DFT results

DFT (r2SCAN) gives the (1 1 0) MgSi₂₃ surface [#223] (2 Si termination above 2 Si, Si and Si and, on the other side, Si termination above Si and 2 Si) a γ_avg of 1.16 J m-2 and a mean tensile surface stress τ (in-plane average) of -0.6 N/m.
DFT (r2SCAN) gives the (101̄0) WAl₅ surface [#182] (4 Al termination above WAl₃ and, on the other side, WAl₃ termination above WAl₃) a γ_avg of 1.82 J m-2 and a mean tensile surface stress τ (in-plane average) of 1.0 N/m.
DFT (r2SCAN) gives the (011̄2) Mn₂AlCr₃Se₈ surface [#166] (a half-occupied layer of Mn termination above 2 Se and AlCr and, on the other side, a half-occupied layer of Mn termination above 2 Se and 2 Cr) a γ_avg of 0.64 J m-2, a position of filled surface states above the valence band edge of 0.42 eV and a mean tensile surface stress τ (in-plane average) of 0.5 N/m.
r2SCAN+rVV10 gives the (1 1 1̄) SrAs₃ surface [#12] (As termination above As and As and, on the other side, Sr termination above As) a γ_avg of 0.77 J m-2 and a mean tensile surface stress τ (in-plane average) of 0.8 N/m.
DFT (r2SCAN) gives the (0001) Sr₅Al₉ surface [#166] (Sr termination above Al and, on the other side, Al termination above Sr) a γ_avg of 0.66 J m-2 and a mean tensile surface stress τ (in-plane average) of 0.6 N/m.
r2SCAN+rVV10 predicts that the (1 1 0) SrLa₃Te₄ surface [#65] (a half-occupied layer of SrLa termination above 2 Te) has a γ_avg of 1.00 J m-2 and a mean tensile surface stress τ (in-plane average) of 0.2 N/m.
DFT (r2SCAN) gives the (1 1 0) VMnAs surface [#129] (V termination above MnAs and, on the other side, MnAs termination above V) a γ_avg of 1.44 J m-2 and a mean tensile surface stress τ (in-plane average) of 0.5 N/m.
DFT (r2SCAN) gives the (0 1 0) Ti₃AlO surface [#63] (Ti termination above 2 O and, on the other side, 2 Ti termination above 2 Al) a γ_avg of 2.49 J m-2 and a mean tensile surface stress τ (in-plane average) of 2.0 N/m.
DFT (r2SCAN) gives the (110) surface of Ti3NiAl2N [Fd-3m] (ending in half a plane of Al over 2 Ti and, on the other side, ending in half a plane of Al over Ti2NiAl2N) a γ_avg of 2.47 J m-2 and a mean tensile surface stress τ (in-plane average) of 1.8 N/m.
DFT (r2SCAN) gives the (0001) TbPt₂Sn surface [#194] (a half-occupied layer of Pt termination above Sn and, on the other side, a half-occupied layer of Pt termination above Tb) a γ_avg of 1.37 J m-2 and a mean tensile surface stress τ (in-plane average) of 1.2 N/m.
r2SCAN+U gives the (211) surface of CaCu3Co4O12 [Im-3] (ending in O over O) a γ_avg of 1.41 J m-2 and a mean tensile surface stress τ (in-plane average) of -0.3 N/m.
DFT (r2SCAN) predicts that the (10-11) surface of CoNb3S6 [P6322] (ending in S over Nb, S, S, Nb, S and Co and, on the other side, ending in S over Nb, S, S, Nb, S, S, Nb, S and Co) has a γ_avg of 1.39 J m-2 and a mean tensile surface stress τ (in-plane average) of 0.2 N/m.
DFT (r2SCAN) gives the (1 1 0) Pd₃Zn₅ surface [#65] (2 Zn termination above Pd and, on the other side, Pd termination above Zn) a γ_avg of 1.37 J m-2 and a mean tensile surface stress τ (in-plane average) of 1.1 N/m.
DFT (r2SCAN) predicts that the (100) surface of Ti8ON4 [P-4m2] (ending in Ti4N2 over Ti4ON2 and, on the other side, ending in Ti4ON2 over Ti4N2) has a γ_avg of 1.70 J m-2 and a mean tensile surface stress τ (in-plane average) of 3.7 N/m.
r2SCAN+rVV10 gives the (0 0 1) Cu₂CdIn₂Se₅ surface [#8] (a half-occupied layer of Cu termination above Se) a γ_avg of 0.64 J m-2 and a mean tensile surface stress τ (in-plane average) of 0.4 N/m.
DFT (r2SCAN) predicts that the (1 0 0) CeNiGa₆ surface [#123] (4 Ga termination above CeNiGa₂ and, on the other side, CeNiGa₂ termination above 4 Ga) has a γ_avg of 1.06 J m-2 and a mean tensile surface stress τ (in-plane average) of 2.2 N/m.
DFT (r2SCAN) gives the (0 3 1) Co₆Ge₂B surface [#38] (Co termination above Co and Co and, on the other side, 2 Co termination above Ge) a γ_avg of 1.78 J m-2 and a mean tensile surface stress τ (in-plane average) of 1.0 N/m.
DFT (r2SCAN) gives the (0 0 1) TaNb₂Mo₃ surface [#123] (a half-occupied layer of Nb termination above Mo and Ta and, on the other side, a half-occupied layer of Nb termination above Mo and Nb) a γ_avg of 3.39 J m-2 and a mean tensile surface stress τ (in-plane average) of 2.2 N/m.
DFT (r2SCAN) gives the (1 0 0) V₄MoFe surface [#123] (V₂Mo termination above V₂Fe and, on the other side, V₂Fe termination above V₂Mo) a γ_avg of 2.92 J m-2 and a mean tensile surface stress τ (in-plane average) of 1.4 N/m.
DFT (r2SCAN) predicts that the (0 0 1) Sc₂GaGe surface [#38] (Sc termination above Ge and, on the other side, Sc termination above Ga) has a γ_avg of 1.06 J m-2 and a mean tensile surface stress τ (in-plane average) of 0.8 N/m.
DFT (r2SCAN) gives the (1 0 0) L21 Cu₂TiAl surface (2 Cu termination above TiAl and, on the other side, TiAl termination above 2 Cu) a γ_avg of 2.14 J m-2 and a mean tensile surface stress τ (in-plane average) of 3.2 N/m.
DFT (r2SCAN) gives the (1 0 0) Th₂NiB₁₀ surface [#55] (B termination above Ni and, on the other side, B termination above B and ThB₂) a γ_avg of 2.52 J m-2 and a mean tensile surface stress τ (in-plane average) of 1.6 N/m.
DFT (r2SCAN) predicts that the (0001) Hf₃Zr₃GaSb₂ surface [#189] (Zr₃Ga termination above Hf₃Sb₂ and, on the other side, Hf₃Sb₂ termination above Zr₃Ga) has a γ_avg of 1.90 J m-2 and a mean tensile surface stress τ (in-plane average) of 1.5 N/m.
DFT (r2SCAN) gives the (0 1 0) Ti₅B₆ surface [#65] (Ti termination above B and B) a γ_avg of 2.18 J m-2 and a mean tensile surface stress τ (in-plane average) of 3.2 N/m.
DFT (r2SCAN) gives the (100) surface of MnPt8 [I4/mmm] (ending in half a plane of Pt over 3 Pt and, on the other side, ending in half a plane of Pt over MnPt2) a γ_avg of 2.04 J m-2 and a mean tensile surface stress τ (in-plane average) of 2.9 N/m.
DFT (r2SCAN) gives the (1 0 1) NpCu₄Al₈ surface [#139] (Al termination above Al and Cu₂Al₂ and, on the other side, NpCu₂Al₂ termination above Al) a γ_avg of 1.42 J m-2 and a mean tensile surface stress τ (in-plane average) of 1.6 N/m.
DFT (r2SCAN) predicts that the (101) surface of NaV3(PO4)3 [Ima2] (ending in O over V and 5 O and, on the other side, ending in V over O) has a γ_avg of 0.89 J m-2 and a mean tensile surface stress τ (in-plane average) of 0.2 N/m.
r2SCAN+rVV10 gives the (011̄5) Bi₂Ge₃Te₆ surface [#160] (Ge termination above Te, Te, Bi and Te and, on the other side, Ge termination above Te, Te, Bi and Ge) a γ_avg of 0.42 J m-2 and a mean tensile surface stress τ (in-plane average) of 0.6 N/m.
DFT (r2SCAN) predicts that the (0 0 1) TiCoNiIr surface [#47] (CoNi termination above TiIr and, on the other side, TiIr termination above CoNi) has a γ_avg of 2.72 J m-2 and a mean tensile surface stress τ (in-plane average) of 3.1 N/m.
DFT (r2SCAN) predicts that the (0 0 1) CrMnIr₂ surface [#123] (CrMn termination above 2 Ir and, on the other side, 2 Ir termination above CrMn) has a γ_avg of 2.76 J m-2 and a mean tensile surface stress τ (in-plane average) of 1.2 N/m.
DFT (r2SCAN) predicts that the (1 0 1) CoPt₂ surface [#139] (Pt termination above Pt and, on the other side, Co termination above Pt) has a γ_avg of 2.08 J m-2 and a mean tensile surface stress τ (in-plane average) of 1.5 N/m.
DFT (r2SCAN) predicts that the (0001) CePtCd surface [#189] (Pt₂Cd₃ termination above Ce₃Pt and, on the other side, Ce₃Pt termination above Pt₂Cd₃) has a γ_avg of 1.17 J m-2 and a mean tensile surface stress τ (in-plane average) of 0.5 N/m.